compound; space group; case; method; remark; ¹H isotropic hyperfine coupling constant [MHz]; T(¹H) (A∥ = A_iso + 2T) [MHz]; spin-up minus spin-down electron count in the atom's Voronoi cell [electrons]
zinc-blende GaP; F-43m; Si on Ga's site next to interstitial H, charge +1, spin 1/2, about C3v symmetry, nucleus: H with 1 P at 1.62 Å and 1 Si at 1.63 Å, part of the defect, 1.62 Å from the atom with the most spin; DD-PBE0 on HSE06 geometries; this charge is never the stable one; -53.8; 25.5; 0.146
β-gallia; C2/m; H interstitial defect complexed with Li incorporated on the Ga sublattice, charge 0, spin 1/2, on the Ga site with 4 O at a mean 1.84 Å, about C1 symmetry, nucleus: H with 1 O at 0.97 Å, part of the defect, 3.36 Å from the atom with the most spin; HSE06; -; -0.29; 1.70; 0.000
MgO; Fm-3m; Ti on Mg's site next to interstitial H, charge -1, spin 1, about C3v symmetry, nucleus: H with 1 Ti at 1.69 Å and 3 Mg at 1.79 Å, part of the defect, 1.69 Å from the atom with the most spin; r2SCAN on HSE06 geometries; -; -27.5; 11.1; 0.054
monoclinic zirconium oxide; -; H interstitial defect complexed with Ta incorporated on the Zr sublattice, charge +1, spin 1/2, about C1 symmetry, nucleus: H with 1 O at 0.98 Å and 1 Ta at 2.36 Å, part of the defect, 2.36 Å from the atom with the most spin; DD-PBE0 on HSE06 geometries; this charge is never the stable one; 19.6; 4.55; 0.020
HfZrO4; Pc; Ga on Hf's site next to interstitial H, polar orthorhombic phase, Hf and Zr in alternate (001) planes, charge +1, spin 1/2, about C1 symmetry, nucleus: H with 1 O at 0.98 Å and 1 Zr at 2.42 Å, part of the defect, 3.43 Å from the atom with the most spin; HSE06; a lower, rearranged state exists; 0.06; 1.61; 0.001
cubic Y2O3; Ia-3; interstitial H next to interstitial H, charge +1, spin 1/2, about C1 symmetry, nucleus: H with 1 O at 0.99 Å and 3 Y at 2.33 to 2.68 Å, part of the defect, 4.67 Å from the atom with the most spin; DD-PBE0 on HSE06 geometries; this charge is never the stable one; -0.06; 0.71; 0.000